Calculated properties

Formula & Symmetry & Theory & Result \\
\hline
RbKPtC$_2$ & P3m1 & r²SCAN & quadrupole coupling size (K) 3.78 MHz; highest NQR line (K) 1.89 MHz \\
Ta$_5$B$_2$As & I4/mcm & r²SCAN & quadrupole coupling size (As) 52.9 MHz; highest NQR line (As) 26.5 MHz \\
Pd$_7$Bi$_2$SbAs$_2$ & I4/mmm & r²SCAN & quadrupole coupling size (Sb) 157 MHz; highest NQR line (Sb) 47.1 MHz; field gradient Vzz (As) -8.71 ×10²¹ V/m²; field gradient's asymmetry (As) 0.01; quadrupole coupling size (As) 65.5 MHz; highest NQR line (As) 32.8 MHz \\
ScZrSb & I4/mmm & r²SCAN & quadrupole coupling size (Zr) 9.64 MHz; highest NQR line (Zr) 2.83 MHz; field gradient Vzz (Sb) -0.46 ×10²¹ V/m²; field gradient's asymmetry (Sb) 0.00; quadrupole coupling size (Sb) 6.10 MHz; highest NQR line (Sb) 1.83 MHz \\
MgHfAu$_4$ & C2/m & r²SCAN & quadrupole coupling size (Hf) 551 MHz; highest NQR line (Hf) 114 MHz \\
Bi$_2$ZnO$_4$ & C2/m & r²SCAN & quadrupole coupling size (Zn) 27.6 MHz; highest NQR line (Zn) 7.94 MHz \\
K$_2$LiVSe$_4$ & Fddd & r2SCAN+rVV10 & quadrupole coupling size (Li) 0.050 MHz; highest NQR line (Li) 0.026 MHz; field gradient Vzz (V) -0.76 ×10²¹ V/m²; field gradient's asymmetry (V) 0.56; quadrupole coupling size (V) 0.958 MHz; highest NQR line (V) 0.199 MHz \\
Rb$_2$NaTlF$_6$ & C2/m & r²SCAN & quadrupole coupling size (Na) 0.127 MHz; highest NQR line (Na) 0.064 MHz; field gradient Vzz (Tl) 0.47 ×10²¹ V/m²; field gradient's asymmetry (Tl) 0.50 \\
ScZrTi2N4 & P2/m & r²SCAN & quadrupole coupling size (Zr) 3.40 MHz; highest NQR line (Zr) 0.949 MHz \\
SrPdZnSi$_2$ & I-4m2 & r²SCAN & quadrupole coupling size (Pd) 13.9 MHz; highest NQR line (Pd) 4.16 MHz; field gradient Vzz (Zn) -1.43 ×10²¹ V/m²; field gradient's asymmetry (Zn) 0.00; quadrupole coupling size (Zn) 4.21 MHz; highest NQR line (Zn) 1.26 MHz \\
CoPt5Bi & P4/mmm & r²SCAN & quadrupole coupling size (Bi) 150 MHz; highest NQR line (Bi) 24.9 MHz \\
CrGeIrO$_6$ & P4$_2$nm & r2SCAN+U & quadrupole coupling size (Ge) 14.2 MHz; highest NQR line (Ge) 2.32 MHz \\
RbK2PdF6 & P21/c & r²SCAN & quadrupole coupling size (K) 3.16 MHz; highest NQR line (K) 1.66 MHz \\
Sr2Zn3InGa4 & P-4m2 & r²SCAN & quadrupole coupling size (In) 130 MHz; highest NQR line (In) 21.6 MHz \\
Cs2Li2NiF6 & C2/m & r2SCAN+U & quadrupole coupling size (Li) 0.101 MHz; highest NQR line (Li) 0.054 MHz; field gradient Vzz (Ni) 8.24 ×10²¹ V/m²; field gradient's asymmetry (Ni) 0.02; quadrupole coupling size (Ni) 32.3 MHz; highest NQR line (Ni) 16.1 MHz \\
Y$_5$GeBi$_4$ & I4/m & r2SCAN+rVV10 & quadrupole coupling size (Bi) 53.4 MHz; highest NQR line (Bi) 8.89 MHz \\
ZrCu2Zn9 & I41/amd & r²SCAN & quadrupole coupling size (Cu) 7.35 MHz; highest NQR line (Cu) 3.80 MHz \\
Pt2Zn2Ga & P-3m1 & r²SCAN & quadrupole coupling size (Ga) 44.5 MHz; highest NQR line (Ga) 22.2 MHz \\
Ta$_2$VMn & P4/mmm & r²SCAN & quadrupole coupling size (V) 1.11 MHz; highest NQR line (V) 0.237 MHz; field gradient Vzz (Mn) 1.26 ×10²¹ V/m²; field gradient's asymmetry (Mn) 0.00; quadrupole coupling size (Mn) 10.1 MHz; highest NQR line (Mn) 3.02 MHz \\
SrMg$_6$Zn$_2$ & P4/mmm & r²SCAN & quadrupole coupling size (Zn) 3.35 MHz; highest NQR line (Zn) 1.00 MHz \\
Sr$_2$Pt$_6$AlB & R-3m & r²SCAN & quadrupole coupling size (Al) 15.8 MHz; highest NQR line (Al) 4.73 MHz; field gradient Vzz (B) -0.19 ×10²¹ V/m²; field gradient's asymmetry (B) 0.00; quadrupole coupling size (B) 0.186 MHz; highest NQR line (B) 0.093 MHz \\
Mg$_5$Ge$_2$Bi$_2$ & Cmce & r²SCAN & quadrupole coupling size (Bi) 569 MHz; highest NQR line (Bi) 94.7 MHz \\
MgCuGa & P-62m & r²SCAN & quadrupole coupling size (Ga) 24.4 MHz; highest NQR line (Ga) 12.3 MHz \\
IrGaAl & Pnma & r²SCAN & quadrupole coupling size (Al) 6.25 MHz; highest NQR line (Al) 1.84 MHz \\